Calculated properties

Compound & Space group & Method & Remark & Enthalpy of mixing ΔH$_{mix}$ from the Fm$\bar{3}$m end members CoAl$_2$ and NiAl$_2$ [meV atom⁻¹] \\
\hline
Al$_4$CoNi & P4/mmm & MS-PBEl & doubtful & -2.934 \\